DFT results

Q: What does r2SCAN give for Al on Hf's site next to interstitial Li in monoclinic HfO2 (P21/c) (in its lowest form at each charge) (remark: the supercell may bias an open shell's anisotropy; not checked against measurements)?
A: The lowest principal value of the force dipole tensor at defect charge q = +1, Fermi level at the top of the valence band (positive when it dilates the crystal) is -9.6 eV, the middle principal elastic dipole moment at charge +1, Fermi level at VBM (sign convention: positive expands the crystal) is -2.8 eV and the P_1 in the +1 charge state for E_F = E_v (elastic dipole principal values ordered P_1 ≥ P_2 ≥ P_3, positive for dilatation of the crystal) is 2.0 eV.

Task: estimate the PBEsol result for P on As's site next to a vacancy of As in zinc-blende GaAs (F-43m) (in the lowest form on its migration path) (remark: the same calculation in r2SCAN missed its lab check).
Answer: lowest principal value of the force dipole tensor at defect charge q = -1, Fermi level at the top of the valence band (positive when it dilates the crystal) -18.7 eV, middle principal elastic dipole moment at charge -1, Fermi level at VBM (sign convention: positive expands the crystal) -18.6 eV and P_1 in the -1 charge state for E_F = E_v (elastic dipole principal values ordered P_1 ≥ P_2 ≥ P_3, positive for dilatation of the crystal) -6.3 eV